DFT results

Q: What does PBEsol give for half-Heusler YNiBi (-2% equibiaxial strain in (001)) (remark: doubtful: the gap is so narrow that the bands may be crossed or inverted)?
A: The calculated electronic band gap is 0.14 eV.